Simulation summary

r2SCAN+SOC run on NaLi2LaP2 (P-3m1), (11-20) surface, 10.7 Å film finished: IP = 3.9 eV
r2SCAN+D3(BJ) run on ErSeI (Pmmn), sheet, 2L (remark: not the ground state) finished: IP = 6.5 eV